| formula | case | method | remark | E(parent bulk) − E(monoclinic P21/c bulk) [meV per cation] |
|---|---|---|---|---|
| vacuum-separated ZrO₂ (010) slab containing 8 cation planes and constructed from the nonpolar orthorhombic structure (space group Pbcn) | clean slab, indexed to a 5.0 × 5.6 × 5.2 Å bulk cell | r2SCAN on r2SCAN+rVV10 geometries | not checked against measurements | 125.9 |
| isolated slab with 5 metal-atom layers built from bulk P42/nmc HfO₂ in the (101) orientation | indices for (a, b, c) = (3.6, 3.6, 5.2) Å, 5 H₂O(ads) per 45 Å² on each side | r2SCAN on r2SCAN+rVV10 geometries | not checked against measurements | 147.5 |
| isolated slab with 8 metal-atom layers built from bulk P42/nmc Hf₀.₅Zr₀.₅O₂ in the (112) orientation | 4 H₂O adsorbed on each side of the slab per 37 Å² cell, Hf and Zr on alternating planes, indexed to a 3.6 × 3.6 × 5.2 Å bulk cell | r2SCAN+rVV10 | not checked against measurements | 94.9 |